Computed values

formula & space group & theory & result \\
\hline
VMnNi6 & P4/mmm & r2SCAN+rVV10 & density ρ 8.71 g/cm^3; E_compound − E_competing phases 32 meV per atom; cohesive energy (E_coh) 4.92 eV atom⁻¹ \\
Fe2Al2Mo2O13 & P312 & r2SCAN & heat of formation -2.08 eV atom⁻¹ \\